DFT results

Calculations on a surface O atom (bonded to 2 Hf, and to Mo of the adsorbate; 0.3 Å below the adsorbate-free surface's top heavy atom) beside intact adsorbed MoF6 on monoclinic HfO<sub>2</sub>(001) after fluorination, with 7.6 F atoms/nm² in bridge sites (adsorption density 0.95 nm⁻²) with r2SCAN+rVV10 (remark: one of several forms of this termination; the surface is metastable, as it has a lower form; partly dissociated, with a bond stretched by over 18%; at best metastable, as a reacted form is lower) yield a shortest bond length O-Hf of 2.13 Å, a longest bond length O-Hf of 2.14 Å and a bond length O-Mo (to the adsorbate) of 1.84 Å.